According to HSE06 on r2SCAN geometries, an O atom (bonded to 2 In and 2 Zn; 2.97 Å from the defect) at an O vacancy holding two H (charge 0; as two H on metals; the missing O was bonded to 1 In, 1 Ga and 1 Zn; nearest metals Ga at 1.8 Å, Zn at 2.2 Å, In at 2.3 Å, Zn at 2.8 Å and Ga at 3.6 Å) in InGaZnO₄ (amorphous) (remark: such values missed their lab check; a learned potential made the glass; includes a lasting rearrangement of the glass) has a quadrupole coupling C_Q of ¹⁷O of -1.70 MHz.